{"compound": "monoclinic HfO2", "system": "Hf self-interstitial, q = -1, S = 1/2, approximately C1 symmetry", "method": "r²SCAN on HSE06 geometries", "net spin on all the Hf atoms [electrons]": 0.70, "net spin on all the O atoms [electrons]": 0.30}
{"compound": "gaseous Nb(NtBu)(OH)3", "system": "name: (tert-butylimido)trihydroxoniobium", "method": "binary-encounter-Bethe (BEB) theory on Hartree-Fock orbitals with an ωB97M-V threshold", "remark": "not checked against measurements; Hartree-Fock's electronic state may differ from DFT's", "total electron-impact ionization cross section at 70 eV [Å²]": 21.2, "total electron-impact ionization cross section at 100 eV [Å²]": 21.2, "total electron-impact ionization cross section at 200 eV [Å²]": 17.5, "total electron-impact ionization cross section at 500 eV [Å²]": 10.6, "total electron-impact ionization cross section at 1000 eV [Å²]": 6.49}
{"compound": "amorphous In-Ga-Zn oxide (In:Ga:Zn = 4:2:3)", "system": "O atom (of a hydroxyl; neighbours Zn at 2.02 Å (which has 4 O), In at 2.21 Å (6 O), Zn at 2.26 Å (5 O); H at 0.970 Å; 0.97 Å from the defect) at interstitial H (charge +1; as a hydroxyl; nearest metals Zn at 2.5 Å, Zn at 2.7 Å, Zn at 2.8 Å, In at 2.9 Å and Ga at 3.6 Å), 1 eV broadening, energy scale calibrated to ZnO's measured peak", "method": "r²SCAN with a full core hole", "remark": "not checked against measurements; a learned potential made the glass", "peak cross-section of the O K-edge absorption (1st of 2 peaks) [Mb]": 1.38, "peak cross-section of the O K-edge absorption (2nd of 2 peaks) [Mb]": 0.54}
{"compound": "GaN", "system": "Mg-on-Ga substitution, charge 0, spin 1/2, about C1 symmetry, nucleus: Ga with 4 N at 1.90 to 1.96 Å, 1.9 Å from the atom with the most spin, mean of 2 alike", "method": "hybrid DFT (HSE06)", "remark": "may not be the lowest state of this charge; the cell is far too small for this state", "quadrupole coupling eQVzz/h of ⁶⁹Ga [MHz]": -11.5, "field-gradient asymmetry η": 0.14, "net spin on the atom (in its Voronoi cell) [electrons]": -0.002, "net s spin on the atom (in its PAW sphere) [electrons]": -0.002, "net p spin on the atom (in its PAW sphere) [electrons]": -0.002, "net d spin on the atom (in its PAW sphere) [electrons]": 0.003}
{"compound": "the reactant complex of the gas-phase abstraction Rh(acac)(cod) + OH → Rh(CH3C(O)CHC(CH2)O)(cod) + H2O", "system": "doublet; acac: acetylacetonate, cod: 1,5-cyclooctadiene", "method": "PBE0-D3(BJ)//ωB97X-D3(BJ)", "remark": "not checked against measurements", "enthalpy at 298 K relative to the separated reactants [kJ/mol]": -128.9}
{"compound": "4H-CSi", "system": "Si self-interstitial, 4H polytype, charge -1, spin 1/2, about C1 symmetry, nucleus: Si with 2 C at 1.79 to 1.85 Å and 3 Si at 2.04 to 2.48 Å, part of the defect and with the most spin", "method": "PBEsol on HSE06 geometries", "remark": "this charge is never the stable one", "net spin on the atom (in its Voronoi cell) [electrons]": 0.325}
{"compound": "amorphous Ga2O3", "system": "O atom (bonded to 3 Ga; 2.66 Å from the defect) at an O vacancy holding one H (charge +1; as H on metal; the missing O was bonded to 3 Ga; nearest metals Ga at 1.8 Å, Ga at 2.0 Å, Ga at 2.9 Å, Ga at 3.0 Å and Ga at 3.4 Å)", "method": "DFT (r2SCAN)", "remark": "not checked against measurements; a learned potential made the glass; without the cell's charged background, about 0.2 eV higher per unit of positive charge; with the core hole its sign may differ", "initial-state O 1s binding-energy shift (relative to its element's mean in the defect-free film) [eV]": 0.20, "initial-state O 1s binding-energy shift (relative to the same atom without the defect) [eV]": 0.31}
{"compound": "amorphous In2O3", "system": "O atom (neighbours In at 2.16 Å (which has 5 O), In at 2.16 Å (5 O), In at 2.23 Å (5 O), In at 2.28 Å (5 O); 2.29 Å from the defect) at an O vacancy (charge +2; the missing O was bonded to 4 In; nearest metals In at 2.2 Å, In at 2.4 Å, In at 2.4 Å, In at 2.7 Å and In at 4.0 Å)", "method": "LAK ΔSCF on r²SCAN geometries", "remark": "not checked against measurements; a learned potential made the glass; without the cell's charged background, about 0.2 eV higher per unit of positive charge", "core-level O 1s binding-energy shift (relative to its element's mean in the defect-free film) [eV]": 0.65}